Ca2InTaO6 (C2/m) by DFT-r2SCAN => distance between the nearest tantalum and oxygen atoms 1.98 Å, distance between the nearest indium and oxygen atoms 2.13 Å, distance between the nearest calcium and oxygen atoms 2.31 Å
VFeB (P-62m, no. 189) by DFT-r2SCAN => K_0 249 GPa
TiTa2Ir (P42/mmc, no. 131) by DFT-r2SCAN => ω_p 3.67 eV, RMS Fermi velocity 3.82 ×10⁵ m/s, resistivity–mean free path product (ρλ) 15.3 ×10⁻¹⁶ Ω m², min. plasma freq. 3.55 eV, largest principal value of ω_p 3.90 eV, ρ × λ (best axis) 13.8 ×10⁻¹⁶ Ω m²
KMnF4 (potassium tetrafluoromanganate(III)) (P21/c, no. 14) by r²SCAN+U => n-type DOS effective mass 12 m_e, N_C (300 K) 1e+21 cm⁻³, energy of the next same-spin conduction band above the lowest conduction band 0.00 eV, energy separation to the opposite-spin conduction band minimum 1.79 eV, hole effective mass 4.0 m_e, hole DOS effective mass 4.4 m_e